First-principles data

We ran r²SCAN on Al5InP6 [P31m] and found that its bulk modulus B is 86 GPa. When ordered Mg0.5Cd0.5Te [I-42d] is calculated with PBEsol, the bulk modulus B is 39 GPa. We ran MACE-MPA-0 (machine-learned potential) on CaSnO2S [P4/mmm] and found that its bulk modulus B is 77 GPa. We ran MACE-MPA-0 (machine-learned potential) on NiCo5Pd2 [P3m1] and found that its bulk modulus B is 188 GPa. When Ga3Al2As4Sb [R3m] is calculated with GFN1-xTB (tight binding), the bulk modulus B is 60 GPa. When 1T-platinum ditelluride is calculated with PBE+D3(BJ), the bulk modulus B is 75 GPa. We ran PET-OMat-S (machine-learned potential) on Cs2BaZrS4 [P-3m1] and found that its bulk modulus B is 26 GPa. We ran PET-OMat-S (machine-learned potential) on MoCo2 [Fd-3m] (on the lattice of NbCo2) and found that its bulk modulus B is 183 GPa.